DFT results

- a-SiO2 terminated by OH at an areal density of 4.1 nm⁻², band of the symmetric N-C stretch of CH3 bonded to N (mixed with the rock of CH3 bonded to N; 2 modes per cell) at the reacting site before the step O-H* + O-Hf(C5H5)(NMe2)2* → (O)2Hf(C5H5)(NMe2)* + HNMe2 (earlier: HfCp(NMe2)3 binds at O-H and loses NMe2 as HNMe2), cell area 1.5 nm²: DFT-PBEsol (remark: not checked against measurements; one small patch, and a learned potential made the glass) IR band intensity per simulation cell (electric field along the surface normal) 33 km/mol
- Si(100)-(2×1), with one H on each dimer atom, band of the symmetric Si-C stretch of CH3 bonded to Si (one mode per cell) at the reacting site after the step Si-H* + SiMe3(NMe2) → Si-SiMe3* + HNMe2, 1.2 nm² cell: r2SCAN+rVV10 (remark: not checked against measurements; this method's intensities are noisy on Si and Ge, and weak ones by twofold or more; the product may have lower forms) IR band intensity per simulation cell (electric field along the surface normal) 6.1 km/mol
- β-Si3N4(0001) with 6.0 NH2 and 6.0 NH per nm², band of the umbrella of SiH3 bonded to N (mixed with the antisymmetric deformation of SiH3 bonded to N; one mode per cell) at the reacting site after the step N-H* + SiH3(NiPr2) → N-SiH3* + HNiPr2, 1.5 nm² cell: DFT-PBEsol (remark: not checked against measurements; the product may have lower forms; rough, from few k-points) total in-plane IR intensity per cell (both components added) 210 km/mol